Simulation summary

## iridium [Fm-3m], Cl-O pair (both atoms off-center substitutionals on Ir sites), 108-atom host supercell
r2SCAN results
remark: the two sharing one site, which wasn't tried, may be lower
distance between the chlorine and oxygen atoms in the most energetically favorable arrangement found: 2.69 Å